Calculated properties

## tetragonal Li$_3$Hg$_2$In$_3$S$_8$ [P-4]
SevenNet-0 (machine-learned potential) results
bulk elastic modulus: 36 GPa

## tetragonal TiTa$_2$Ru$_4$Al [P4/mmm], (110) surface plane, 8.7-Å-thick slab
hybrid DFT (HSE06) results
vacuum work function: 4.64 eV

## orthorhombic CoNi$_2$Te$_2$ [Ibam], (110) surface plane, 10.3-Å-thick slab
MACE-MPA-0 (machine-learned potential) results
specific surface energy: 0.72 J/m²

## monoclinic RhCu$_5$ [Pm]
optPBE-vdW results
near-Fermi-level density of states (DOS, window half-width ≈ 0.4 eV): 0.565 states/eV per atom

## orthorhombic TeSO$_4$ [Ima2]
DSH results
strong-absorption onset (α = 10 μm⁻¹): 5.537 eV
reflectance (589 nm): 10.32 %
refractive index at 589 nm: 1.946
imaginary refractive index (589 nm): 0.000
refractive index at 193 nm: 2.424
imaginary refractive index (193 nm): 1.059

## tetragonal SrAu$_2$ZnSn [I-4m2]
DFT (r2SCAN) results
formation energy: -0.55 eV per atom

## monoclinic MgCdTe$_2$ [C2/m], (010) surface plane, 6.3-Å-thick slab
DFT (LDA) results
vacuum work function: 4.61 eV

## Li5CuO4 [C2/m], neutral Li-on-Cu antisite, 40-atom cell, from the pure elements
DFT (r2SCAN) results
remark: doubtful
E$_{form}$: 1.16 eV

## GaBNP, sheet
DFT (r2SCAN) results
EA: 3.89 eV

## orthorhombic BaYAgSe$_3$ [Cmcm]
vdW-DF3-opt2 results
remark: doubtful: it includes the strain energy of another functional's geometry
formation energy: -1.63 eV per atom

## tetragonal TiVMo$_2$O$_{10}$ [P4], Ta-for-Mo substitution, 1 of 4 replaced
hybrid DFT (HSE06) results
calculated widest DOS gap near the Fermi level E$_F$: 1.522 eV
calculated E$_{LUMO}$ − E$_{HOMO}$: 0.000 eV
total spin magnetic moment of the cell: 1 μB
maximum site-projected spin moment: 0.527 μB

## CuZnOS [P3m1], (11-20) surface, 10.0 Å film
PBEsol+DMFT results
largest persistent d-electron local moment in the paramagnet: 0.084 μB
maximum equal-time d-shell moment: 0.565 μB
quasiparticle mass renormalization: 1.065

## LaZnGe [I-4m2]
MACE-MPA-0 (machine-learned potential) results
cell volume per atom: 23.5 Å³ per atom

## monoclinic LaBrI$_2$ [P2$_1$/m]
BLYP+D3(BJ) results
remark: doubtful: it includes the strain energy of another functional's geometry
formation energy: -2.29 eV per atom

## Y2PdCuAl4 [Amm2], (010) surface, 6.4 Å film
DFT (PBEsol) results
vacuum work function: 4.05 eV

## tetragonal Rh$_3$Zn [I4/mmm], neutral antisite Zn on the Rh sublattice (site 1 of 2), in the zinc-rich limit, using a cell of 32 atoms
r²SCAN+D3(BJ)-ATM results
E$_{form}$: -0.17 eV